Simulation summary

## BaCaNb2O6 (space group Imm2, orthorhombic)
r2SCAN results
imaginary part of the interband dielectric function averaged over 800–2500 nm: 1.2
average C_abs/V of a small sphere in water (λ = 700–1350 nm): 46.1 μm² per μm³
average C_abs/V of a small sphere in water (λ = 400–700 nm): 11.1 μm² per μm³

## Nb3GeC (space group Cmcm, orthorhombic)
r2SCAN results
imaginary part of the interband dielectric function averaged over 800–2500 nm: 40.9
average C_abs/V of a small sphere in water (λ = 700–1350 nm): 3.9 μm² per μm³
average C_abs/V of a small sphere in water (λ = 400–700 nm): 13.5 μm² per μm³

## ScVC2 (space group R-3m, rhombohedral)
r2SCAN results
imaginary part of the interband dielectric function averaged over 800–2500 nm: 34.6
average C_abs/V of a small sphere in water (λ = 700–1350 nm): 5.8 μm² per μm³
average C_abs/V of a small sphere in water (λ = 400–700 nm): 14.6 μm² per μm³

## HfSb (space group P213)
r2SCAN results
imaginary part of the interband dielectric function averaged over 800–2500 nm: 17.3
average C_abs/V of a small sphere in water (λ = 700–1350 nm): 5.4 μm² per μm³
average C_abs/V of a small sphere in water (λ = 400–700 nm): 11.3 μm² per μm³